First-principles data

Calculations on the (Cu$_{\mathrm{i}}$ + S$_{\mathrm{O}}$) complex in monoclinic HfO$_{2}$ (charge 0, spin 1/2, on the O site with 3 Hf at a mean 2.08 Å, about C1 symmetry, nucleus: Hf with 7 O at 2.03 to 2.29 Å, 4.4 Å from the atom with the most spin) with HSE06 (remark: hardly checked against measurements for such a metal; this charge is never the stable one; the orbital term is left out, and may be large; the isotropic part lacks core polarization) yield an isotropic hyperfine coupling constant of ¹⁷⁷Hf of 41.8 MHz and an axial part (A∥ − A$_{iso}$)/2 of the ¹⁷⁷Hf hyperfine tensor of 1.19 MHz.